First-principles data

PBE0-D3(BJ)/SMD//B3LYP-D4 with 12 explicit outer waters gives the reaction [Hg(NO3)(H2O)5]⁺ ⇌ [Hg(NO3)(OH)(H2O)3] + H2O + H⁺ in aqueous solution (ligand, in any protonation state: nitrate) (remark: the same calculation in ωB97M-V/SMD missed its lab check; the method's mean absolute error on like measurements is 2.2 log units) a pKa at 25 °C of 4.4.
r2SCAN-D4/SMD//B3LYP-D4 with 12 explicit outer waters gives the aqueous protolytic equilibrium [Cr(C5H7O2)(H2O)4]²⁺ ⇄ [Cr(C5H7O2)(OH)(H2O)3]⁺ + H⁺ (ligand, in any protonation state: acetylacetonate) (remark: the same calculation in ωB97M-V/SMD missed its lab check; the method's mean absolute error on like measurements is 2.6 log units) a pKa at 25 °C of 2.1.
LC-ωPBE-D3(BJ)/SMD//B3LYP-D4 with no outer waters and a literature proton hydration energy gives the aqueous equilibrium [Sr(NO3)(H2O)8]⁺ ⇌ [Sr(NO3)(OH)(H2O)6] + H2O + H⁺ (ligand, in any protonation state: nitrate) (remark: the same calculation in ωB97M-V/SMD missed its lab check; the method's mean absolute error on like measurements is 4.1 log units) a pKa at 25 °C of 19.1.
r2SCAN-D4/SMD//B3LYP-D4 with no outer waters and a literature proton hydration energy gives the aqueous equilibrium [Ce(C4H4O6)(H2O)6]⁺ ⇌ [Ce(C4H4O6)(OH)(H2O)5] + H⁺ (ligand, in any protonation state: L-tartrate) (remark: the same calculation in ωB97M-V/SMD missed its lab check; the method's mean absolute error on like measurements is 4.0 log units; Ce's f orbital was held fixed, which can move it by several kJ/mol) a pKa at 25 °C of 10.1.
ωB97M-V/SMD//B3LYP-D4 with no outer waters and a literature proton hydration energy predicts that the reaction [Fe(C2H7O7P2)(H2O)5]⁺ ⇌ [Fe(C2H6O7P2)(H2O)4] + H2O + H⁺ in aqueous solution (ligand, in any protonation state: 1-hydroxyethane-1,1-diphosphonate) (remark: this method missed its lab check; the method's mean absolute error on like measurements is 4.1 log units) has a pKa at 25 °C of -4.6 and a standard Gibbs energy of reaction at 25 °C of -26.3 kJ/mol.
PBE0-D3(BJ)/SMD//B3LYP-D4 with no outer waters and a literature proton hydration energy gives the formation of the [NbO(C2H3O2)(OH)3(H2O)]⁻ anion by H⁺ release from aqueous [NbO(C2H3O2)(OH)2(H2O)2] (ligand, in any protonation state: acetate) (remark: the same calculation in ωB97M-V/SMD missed its lab check; the method's mean absolute error on like measurements is 4.1 log units) a pKa at 25 °C of 5.6.
PBE0-D3(BJ)/SMD//B3LYP-D4 with 12 explicit outer waters predicts that the reaction [Sn(NO3)(H2O)3]⁺ ⇌ [Sn(NO3)(OH)(H2O)] + H2O + H⁺ in aqueous solution (ligand, in any protonation state: nitrate) (remark: the same calculation in ωB97M-V/SMD missed its lab check; the method's mean absolute error on like measurements is 2.2 log units; a species may have a lower form) has a pKa at 25 °C of 1.7.
ωB97M-V/SMD//B3LYP-D4 with 12 explicit outer waters predicts that the formation of [Zr(H3SiO4)2(OH)3(H2O)]⁻ from aqueous [Zr(H3SiO4)2(OH)2(H2O)3] with release of H2O and H⁺ (ligand, in any protonation state: silicate) (remark: this method missed its lab check; the method's mean absolute error on like measurements is 1.6 log units) has a pKa at 25 °C of 7.3 and a standard Gibbs energy of reaction at 25 °C of 41.9 kJ/mol.
r2SCAN-D4/SMD//B3LYP-D4 with no outer waters and a literature proton hydration energy gives the aqueous equilibrium [Ru(C3H3O4)(H2O)4]⁺ ⇌ [Ru(C3H2O4)(H2O)4] + H⁺ (ligand, in any protonation state: malonate) (remark: the same calculation in ωB97M-V/SMD missed its lab check; the method's mean absolute error on like measurements is 4.0 log units) a pKa at 25 °C of 1.5.
r2SCAN-D4/SMD//B3LYP-D4 with 12 explicit outer waters predicts that [Mg(H3SiO4)(H2O)5]⁺(aq) = [Mg(H3SiO4)(OH)(H2O)4](aq) + H⁺(aq) (ligand, in any protonation state: silicate) (remark: the same calculation in ωB97M-V/SMD missed its lab check; the method's mean absolute error on like measurements is 2.6 log units) has a pKa at 25 °C of 7.2.
r2SCAN-D4/SMD//B3LYP-D4 with 12 explicit outer waters predicts that [Fe(C2H3O2)(H2O)5]⁺(aq) = [Fe(C2H3O2)(OH)(H2O)4](aq) + H⁺(aq) (ligand, in any protonation state: acetate) (remark: the same calculation in ωB97M-V/SMD missed its lab check; the method's mean absolute error on like measurements is 2.6 log units; a structure keeps a stray imaginary mode) has a pKa at 25 °C of 6.9.
ωB97M-V/SMD//B3LYP-D4 with 12 explicit outer waters plus a DLPNO-CCSD(T) correction found without them predicts that [Ta(C2H3O2)(OH)5]⁻ = [TaO(C2H3O2)(OH)4]²⁻ + H⁺ (aqueous) (ligand, in any protonation state: acetate) (remark: the same calculation in ωB97M-V/SMD missed its lab check; the method's mean absolute error on like measurements is 1.9 log units) has a pKa at 25 °C of 6.0.
PBE0-D3(BJ)/SMD//B3LYP-D4 with 12 explicit outer waters predicts that the aqueous equilibrium [Ce(C6H6O7)(H2O)5]²⁺ ⇌ [Ce(C6H5O7)(H2O)5]⁺ + H⁺ (ligand, in any protonation state: citrate) (remark: the same calculation in ωB97M-V/SMD missed its lab check; the method's mean absolute error on like measurements is 2.2 log units) has a pKa at 25 °C of -1.9.
PBE0-D3(BJ)/SMD//B3LYP-D4 with 12 explicit outer waters gives the aqueous equilibrium [Co(C2H7O7P2)(H2O)4]²⁺ ⇌ [Co(C2H6O7P2)(H2O)4]⁺ + H⁺ (ligand, in any protonation state: 1-hydroxyethane-1,1-diphosphonate) (remark: the same calculation in ωB97M-V/SMD missed its lab check; the method's mean absolute error on like measurements is 2.2 log units; a species may have a lower form) a pKa at 25 °C of -1.4.
DLPNO-CCSD(T)/CBS//B3LYP-D4 plus ωB97M-V/SMD solvation with no outer waters and a literature proton hydration energy predicts that [Te(HPO4)(OH)5]⁻ = [Te(PO4)(OH)5]²⁻ + H⁺ (aqueous) (ligand, in any protonation state: phosphate) (remark: the same calculation in ωB97M-V/SMD missed its lab check; the method's mean absolute error on like measurements is 4.4 log units) has a pKa at 25 °C of 8.6.
ωB97M-V/SMD//B3LYP-D4 with 12 explicit outer waters gives the solution-phase equilibrium [Hg(NH2OH)(H2O)5]²⁺ ⇌ [Hg(NH2OH)(OH)(H2O)]⁺ + H⁺ + 3 H2O (solvent: water) (ligand, in any protonation state: hydroxylamine) (remark: this method missed its lab check; the method's mean absolute error on like measurements is 1.6 log units) a pKa at 25 °C of 6.1 and a standard Gibbs energy of reaction at 25 °C of 35.0 kJ/mol.
LC-ωPBE-D3(BJ)/SMD//B3LYP-D4 with no outer waters and a literature proton hydration energy gives [Pt(C5H7O2)(H2O)2]⁺(aq) = [Pt(C5H7O2)(OH)(H2O)](aq) + H⁺(aq) (ligand, in any protonation state: acetylacetonate) (remark: the same calculation in ωB97M-V/SMD missed its lab check; the method's mean absolute error on like measurements is 4.1 log units; a structure keeps a stray imaginary mode) a pKa at 25 °C of 5.3.
r2SCAN-D4/SMD//B3LYP-D4 with no outer waters and a literature proton hydration energy predicts that the formation of [Cd(SO4)(OH)(H2O)3]⁻ from aqueous [Cd(SO4)(H2O)5] with release of H2O and H⁺ (ligand, in any protonation state: sulfate) (remark: the same calculation in ωB97M-V/SMD missed its lab check; the method's mean absolute error on like measurements is 4.0 log units) has a pKa at 25 °C of 12.0.
DLPNO-CCSD(T)/CBS//B3LYP-D4 plus ωB97M-V/SMD solvation with no outer waters and a literature proton hydration energy gives the aqueous protolytic equilibrium [RhCl(H2O)5]²⁺ ⇄ [RhCl(OH)(H2O)4]⁺ + H⁺ (remark: the same calculation in ωB97M-V/SMD missed its lab check; the method's mean absolute error on like measurements is 4.4 log units) a pKa at 25 °C of -1.4.
LC-ωPBE-D3(BJ)/SMD//B3LYP-D4 with no outer waters and a literature proton hydration energy predicts that [Mg(C6H5O7)(H2O)3]⁻ = [Mg(C6H5O7)(OH)(H2O)2]²⁻ + H⁺ (aqueous) (ligand, in any protonation state: citrate) (remark: the same calculation in ωB97M-V/SMD missed its lab check; the method's mean absolute error on like measurements is 4.1 log units) has a pKa at 25 °C of 16.2.
PBE0-D3(BJ)/SMD//B3LYP-D4 with no outer waters and a literature proton hydration energy gives the aqueous equilibrium [Y(C6H5O2)(H2O)6]²⁺ + H2O ⇌ [Y(C6H4O2)(H2O)7]⁺ + H⁺ (ligand, in any protonation state: catecholate) (remark: the same calculation in ωB97M-V/SMD missed its lab check; the method's mean absolute error on like measurements is 4.1 log units) a pKa at 25 °C of 9.7.
r2SCAN-D4/SMD//B3LYP-D4 with no outer waters and a literature proton hydration energy predicts that the aqueous equilibrium [Ag(NO3)(H2O)3] ⇌ [Ag(NO3)(OH)]⁻ + 2 H2O + H⁺ (ligand, in any protonation state: nitrate) (remark: the same calculation in ωB97M-V/SMD missed its lab check; the method's mean absolute error on like measurements is 4.0 log units) has a pKa at 25 °C of 8.7.
ωB97M-V/SMD//B3LYP-D4 with 12 explicit outer waters predicts that the formation of [B(C3H2O4)(OH)2]⁻ from aqueous [B(C3H3O4)(OH)2(H2O)] with release of H2O and H⁺ (ligand, in any protonation state: malonate) (remark: this method missed its lab check; the method's mean absolute error on like measurements is 1.6 log units) has a pKa at 25 °C of -3.3 and a standard Gibbs energy of reaction at 25 °C of -18.8 kJ/mol.
ωB97M-V/SMD//B3LYP-D4 with 12 explicit outer waters gives the acid dissociation [Ba(C6H6O7)(H2O)8] ⇌ [Ba(C6H5O7)(H2O)5]⁻ + H⁺ + 3 H2O in water (ligand, in any protonation state: citrate) (remark: this method missed its lab check; the method's mean absolute error on like measurements is 1.6 log units) a pKa at 25 °C of 5.3 and a standard Gibbs energy of reaction at 25 °C of 30.0 kJ/mol.